First-principles data

PBE+D3(BJ) predicts that a nanosheet of beta-GaS (3-layer) has an average nearest-neighbor distance of 2.342 angstrom, a height difference Δz between the highest and lowest atoms of 20.04 angstrom and a mean layer spacing of 7.705 angstrom.
SCAN predicts that Pb_{Sb} (site 2 of 2) in a sheet of ordered Sb2S1.5Te1.5 (substitution level 1/8) (remark: doubtful) has a workfunction of 5.6 eV.
DFT (PBE) predicts that CsScW2O8 in P-3m1 has a volumetric mass density of 4.394 g/cm^3, an average nearest-neighbor distance of 1.945 angstrom, a unit-cell parameter a of 5.904 angstrom, a unit-cell parameter c of 8.431 angstrom and a mean nearest-neighbour (NN) distance of tungsten for a coordination number of 4 of 1.789 angstrom.
DFT-LDA predicts that a (11-20)-oriented PbCdSeTe surface in R3m (thickness t = 8.7 Å) (remark: doubtful: it includes the strain energy of another functional's geometry) has a surface formation energy of 0.5 J m⁻².
PET-MAD-S 1.6 (machine-learned potential) predicts that V_{P}[0] in Ca2Be4As3P in P1 (50-site supercell, all Δμ = 0 relative to the elemental phases) has an E_form of 4.0 eV.
PET-OMat-S (machine-learned potential) predicts that the (100) face of TiO2(B) in C2/m (thickness t = 17.5 Å) has a surface formation energy of 0.7 J m⁻². In experiments on TiO2 (rutile, P42/mnm), the mean surface energy is 2.2 J/m² (surface enthalpy).
DFT (PBE) gives ordered Cd0.8Hg0.2Te in Imm2 a formation enthalpy of -0.4 eV/atom.
DFT (PBEsol) gives Mg2Cd2ZnHgO6 in Cm a formation enthalpy of -1.5 eV/atom.